DFT results

Crystal	Case	Functional	Remark	Result
Al-terminated θ-CuAl2(110) under a thin melt-quenched SiOCH layer	layer of 53 atoms per nm², mean of 2 samples, cut with its top layer 1.35 Å above the next (Al) layer, termination variant 1, 163 Å² surface cell	r2SCAN	a learned potential made the layer	average interfacial Al-C bond length (added atoms to substrate) 2.01 Å; average interfacial Al-H bond length (added atoms to substrate) 1.71 Å; average interfacial Al-O bond length (added atoms to substrate) 1.83 Å
Al-terminated CsCl-type RuAl(100) with one adsorbed C atom per cell	142 Å² surface cell	r2SCAN	-	average interfacial Al-C bond length (added atoms to substrate) 2.05 Å; average interfacial Ru-C bond length (added atoms to substrate) 2.40 Å
P21/m AuAl(010) with one adsorbed C atom per cell	160 Å² surface cell, cell with β = 92°	r2SCAN	-	average interfacial Al-C bond length (added atoms to substrate) 1.96 Å; average interfacial Au-C bond length (added atoms to substrate) 2.56 Å
θ-CuAl2(100) (Al-terminated) with one C_ads per cell	termination with the outermost layer 1.09 Å above the (Al) layer beneath it, 115 Å² surface supercell	r2SCAN	the bare face reconstructs in this cell	average interfacial Al-C bond length (added atoms to substrate) 2.04 Å
Al-terminated (100) surface of CsCl-type NiAl with one C adatom per supercell	surface area per cell: 131 Å²	r2SCAN	-	average interfacial Al-C bond length (added atoms to substrate) 2.01 Å; average interfacial Ni-C bond length (added atoms to substrate) 2.21 Å
D022 Al3Hf(112) with one adsorbed C atom per cell	surface area per cell: 116 Å²	r2SCAN	-	average interfacial Al-C bond length (added atoms to substrate) 2.00 Å; average interfacial Hf-C bond length (added atoms to substrate) 2.31 Å